Computed values

* B4ScTi [No. 51], spin-orbit: if heavy: r2SCAN ρph(300 K) along the best-conducting direction (r2SCAN, SOC-corrected where applicable) 7.85 μΩ cm, maximum-to-minimum directional resistivity ratio from r2SCAN with any spin-orbit coupling correction 1.38, electrical resistivity due to phonon scattering at 77 K in the Ziman approximation, using r2SCAN with any correction for spin-orbit interaction 0.25 μΩ cm, relative increase in electron-phonon resistivity with temperature at room temperature in r²SCAN (spin-orbit correction included, if any) 0.548 % per K, electron Drude lifetime τD at room temperature from r2SCAN, with spin–orbit correction if any 24.4 fs, ħω_p (r2SCAN, incl. any SOC correction) 4.61 eV
* C5LiO2Ti6 [No. 166], spin-orbit: if heavy: r2SCAN ρph(300 K) along the best-conducting direction (r2SCAN, SOC-corrected where applicable) 21.86 μΩ cm, maximum-to-minimum directional resistivity ratio from r2SCAN with any spin-orbit coupling correction 51.13, electrical resistivity due to phonon scattering at 77 K in the Ziman approximation, using r2SCAN with any correction for spin-orbit interaction 1.37 μΩ cm, temperature coefficient of the phonon-limited resistivity at room temperature 0.535 % per K, electron Drude lifetime τD at room temperature from r2SCAN, with spin–orbit correction if any 17.1 fs, ħω_p (r2SCAN, incl. any SOC correction) 2.97 eV
* AlB6Sc2 [No. 191], spin-orbit: if heavy: r2SCAN ρph(300 K) along the best-conducting direction (r2SCAN, SOC-corrected where applicable) 8.91 μΩ cm, maximum-to-minimum directional resistivity ratio from r2SCAN with any spin-orbit coupling correction 2.23, electrical resistivity due to phonon scattering at 77 K in the Ziman approximation, using r2SCAN with any correction for spin-orbit interaction 0.40 μΩ cm, temperature coefficient of the phonon-limited resistivity at room temperature 0.559 % per K, electron Drude lifetime τD at room temperature from r2SCAN, with spin–orbit correction if any 16.7 fs, ħω_p (r2SCAN, incl. any SOC correction) 4.55 eV
* La4OZn2 [No. 139]: r2SCAN ρph(300 K) along the best-conducting direction (r2SCAN, SOC-corrected where applicable) 50.82 μΩ cm
* vanadium mononitride [No. 194], spin-orbit: if heavy: r2SCAN ρph(300 K) along the best-conducting direction (r2SCAN, SOC-corrected where applicable) 18.98 μΩ cm, maximum-to-minimum directional resistivity ratio from r2SCAN with any spin-orbit coupling correction 1.06, electrical resistivity due to phonon scattering at 77 K in the Ziman approximation, using r2SCAN with any correction for spin-orbit interaction 0.84 μΩ cm, temperature coefficient of the phonon-limited resistivity at room temperature 0.491 % per K, electron Drude lifetime τD at room temperature from r2SCAN, with spin–orbit correction if any 28.0 fs, ħω_p (r2SCAN, incl. any SOC correction) 2.98 eV
* La2Zn5Si3 [P4mm], spin-orbit: if heavy: r2SCAN ρph(300 K) along the best-conducting direction (r2SCAN, SOC-corrected where applicable) 26.79 μΩ cm, maximum-to-minimum directional resistivity ratio from r2SCAN with any spin-orbit coupling correction 1.63, electrical resistivity due to phonon scattering at 77 K in the Ziman approximation, using r2SCAN with any correction for spin-orbit interaction 5.12 μΩ cm, relative increase in electron-phonon resistivity with temperature at room temperature in r²SCAN (spin-orbit correction included, if any) 0.363 % per K, electron Drude lifetime τD at room temperature from r2SCAN, with spin–orbit correction if any 18.1 fs, ħω_p (r2SCAN, incl. any SOC correction) 2.96 eV
* Sc2MgZrB4N2 [R-3m], spin-orbit: if heavy: r2SCAN ρph(300 K) along the best-conducting direction (r2SCAN, SOC-corrected where applicable) 8.48 μΩ cm, maximum-to-minimum directional resistivity ratio from r2SCAN with any spin-orbit coupling correction 16.59, electrical resistivity due to phonon scattering at 77 K in the Ziman approximation, using r2SCAN with any correction for spin-orbit interaction 0.42 μΩ cm, temperature coefficient of the phonon-limited resistivity at room temperature 0.560 % per K, electron Drude lifetime τD at room temperature from r2SCAN, with spin–orbit correction if any 40.7 fs, ħω_p (r2SCAN, incl. any SOC correction) 3.12 eV
* Al12MgSc3 [No. 229], spin-orbit: if heavy: r2SCAN ρph(300 K) along the best-conducting direction (r2SCAN, SOC-corrected where applicable) 15.52 μΩ cm, maximum-to-minimum directional resistivity ratio from r2SCAN with any spin-orbit coupling correction 1.00, electrical resistivity due to phonon scattering at 77 K in the Ziman approximation, using r2SCAN with any correction for spin-orbit interaction 1.33 μΩ cm, relative increase in electron-phonon resistivity with temperature at room temperature in r²SCAN (spin-orbit correction included, if any) 0.402 % per K, electron Drude lifetime τD at room temperature from r2SCAN, with spin–orbit correction if any 17.0 fs, ħω_p (r2SCAN, incl. any SOC correction) 4.30 eV
* N4Sc4Zr [No. 87]: r2SCAN ρph(300 K) along the best-conducting direction (r2SCAN, SOC-corrected where applicable) 23.52 μΩ cm
* Ca3MgPd3 [Cmcm], spin-orbit: if heavy: r2SCAN ρph(300 K) along the best-conducting direction (r2SCAN, SOC-corrected where applicable) 10.00 μΩ cm, maximum-to-minimum directional resistivity ratio from r2SCAN with any spin-orbit coupling correction 1.38, electrical resistivity due to phonon scattering at 77 K in the Ziman approximation, using r2SCAN with any correction for spin-orbit interaction 2.23 μΩ cm, relative increase in electron-phonon resistivity with temperature at room temperature in r²SCAN (spin-orbit correction included, if any) 0.353 % per K, electron Drude lifetime τD at room temperature from r2SCAN, with spin–orbit correction if any 28.7 fs, ħω_p (r2SCAN, incl. any SOC correction) 3.75 eV
* CuMg4Rh [No. 180], spin-orbit: if heavy: r2SCAN ρph(300 K) along the best-conducting direction (r2SCAN, SOC-corrected where applicable) 13.35 μΩ cm, maximum-to-minimum directional resistivity ratio from r2SCAN with any spin-orbit coupling correction 2.11, electrical resistivity due to phonon scattering at 77 K in the Ziman approximation, using r2SCAN with any correction for spin-orbit interaction 3.14 μΩ cm, relative increase in electron-phonon resistivity with temperature at room temperature in r²SCAN (spin-orbit correction included, if any) 0.366 % per K, electron Drude lifetime τD at room temperature from r2SCAN, with spin–orbit correction if any 13.5 fs, ħω_p (r2SCAN, incl. any SOC correction) 4.19 eV
* B4MgN4Ti5 [No. 166], spin-orbit: if heavy: r2SCAN ρph(300 K) along the best-conducting direction (r2SCAN, SOC-corrected where applicable) 53.82 μΩ cm, maximum-to-minimum directional resistivity ratio from r2SCAN with any spin-orbit coupling correction 1.86, ρph(77 K) from Ziman's resistivity formula 4.11 μΩ cm, relative increase in electron-phonon resistivity with temperature at room temperature in r²SCAN (spin-orbit correction included, if any) 0.457 % per K, electron Drude lifetime τD at room temperature from r2SCAN, with spin–orbit correction if any 7.4 fs, ħω_p (r2SCAN, incl. any SOC correction) 3.22 eV